Computed values

Crystal	Space group	Case	Method	Remark	Result	experimental value
Ti5VAg8	No. 65	-	PBEsol+DMFT	not the ground state	largest long-lived d-shell local moment in the paramagnetic state 2.811 Bohr magnetons; maximum instantaneous local moment of a d shell 3.147 Bohr magnetons	-
Al2Cu	No. 139	-	PET-OMAD-S (machine-learned potential)	-	ΔH_f -0.1 eV per atom	Al2Cu (θ, I4/mcm): formation enthalpy -40.2 kJ/mol
CuO	No. 64	-	PBEsol	-	DOS near E_F (about ±0.2 eV) 0.759 states/eV per atom	-
BAlPSb	No. 115	-	PET-OMAD-S (machine-learned potential)	-	incompressibility 88 GPa	-
CaPtGe2	No. 166	-	HSE06	-	theoretical bandgap energy 0.0 eV	-
Ru2NiAl2	No. 107	-	LDA	doubtful: it includes the strain energy of another functional's geometry	ΔH_f -0.4 eV per atom	-
HfV	No. 221	spins up-up-down-down	r²SCAN	doubtful	energy relative to the ferromagnetically initialized solution -105.5 meV per V atom	-
W2Mo2SeTe7	No. 156	-	GLLB-SC	-	theoretical bandgap energy 0.6 eV	-
C14H24Pb2	C2/m	-	HISS	doubtful	effective mass of electrons 2.42 m₀	-
Ca2CoO2Cl2	I4/mmm	-	rev-vdW-DF2	-	DOS near E_F (about ±0.2 eV) 0.470 states/eV per atom; spin polarization near E_F -73.11 %; highest spin magnetic moment among all atomic sites 1.816 Bohr magnetons	-
NaSrHgBi	No. 216	-4.5% biaxial strain in the (001) plane, other dimensions held	HSE06	-	average distance from each atom to its closest neighbor 3.329 Å; shortest Hg–X distance (X in the first shell) 3.329 Å; maximum first-shell bond length around mercury 3.329 Å	-
Au7Ag2In2	No. 12	-	MVS	-	DOS near E_F (about ±0.4 eV) 0.274 states/eV per atom	-